First-principles data

r2SCAN, from the Fermi surface predicts that SSc4Se4 in I4/m, #87 has a mean intraband plasma frequency of 3.59 eV.

r2SCAN gives Ag2Na in Fd-3m, #227 a magnetization M of 0.00 μ_B/atom.

r2SCAN predicts that COTi3 in Imm2, #44 has a volumetric mass density of 4.88 g/cc, an E_coh of 6.50 eV atom⁻¹ and a DOS at EF of 0.457 per eV per atom.

r2SCAN gives B4CdHfZr2 in P-6m2, #187 a ρph(300 K) along the most conductive axis of 18.58 micro-ohm cm, a maximum-to-minimum directional resistivity ratio of 8.30, a r2SCAN electron-phonon resistivity at 77 K in the Ziman approximation of 4.03 micro-ohm cm, a phonon-limited (1/ρ)(dρ/dT) at T = 300 K from r2SCAN of 0.384 % per K, a r2SCAN Drude scattering time τ at 300 K of 12.0 fs and a plasma energy ħω_p (r2SCAN) of 3.93 eV.

When Cu3S2Tl (C2/m) is measured, the formation enthalpy is -145.8 kJ/mol (298 K, EMF). r2SCAN gives Cu3S2Tl in C2/m, #12 a formation enthalpy of -0.29 eV atom⁻¹.

r2SCAN gives CaYRu4Si4 in P4/mmm a magnetization M of 0.00 μ_B/atom.

HSE06 gives YTiO3Cl in C2/m a calculated minimum direct energy gap of 4.80 eV.

PBEsol with the coupling to phonons predicts that BaHg2K in Fm-3m, #225 has a linear specific heat coefficient of 17.73 mJ/(mol K²).

r2SCAN+rVV10 gives KIrTe2 in P-3m1 a bulk modulus B of 54 GPa, a shear modulus of elasticity of 32 GPa and a tensile modulus of 80 GPa.

In the lab, Ga2O3 (β, C2/m) shows a smallest direct gap of 4.9 eV (ARPES). HSE06 predicts that Rh2O3(II)-type gallium oxide has a calculated minimum direct energy gap of 4.46 eV.

Measurements on AgI (F-43m) find a density of 5.683 g/cm³ (miersite (α), 303 K). Measurements on AgI (phase not stated) find a cohesive energy of 108.3 kcal/mol. r2SCAN predicts that AgI in F-43m has a volumetric mass density of 5.48 g/cc, an E_hull (compound itself excluded from the hull) of -81 meV per atom and an E_coh of 2.37 eV atom⁻¹.

r2SCAN+rVV10 predicts that AcI6K3 in R-3, #148 has a magnetization M of 0.00 μ_B/atom.